trigonal Al2 Ga5 In1 N8 in P3m1, neutral interstitial Cu atom, 48-atom simulation cell
functional: r2SCAN+D4
remark: doubtful: the moment doesn't fit the electron count, so bands are partly filled on this k-mesh
net spin moment of the cell: 0.875 μB
largest spin moment on one atom: 0.076 μB